TASK run on an O vacancy near the interface of amorphous Al2O3 on amorphous SiO2, 4.1 Å into the amorphous Al2O3 from interface 2, at a site bonded to 3 Al (remark: one site in one model; includes a wider rearrangement of the stack; not converged with the cell's size; an unsure charge correction; a lower structure may be missing; the same calculation in HSE06 missed its lab check) finished: thermodynamic transition level ε(+2/0) relative to the valence band maximum of amorphous Al2O3 = 3.82 eV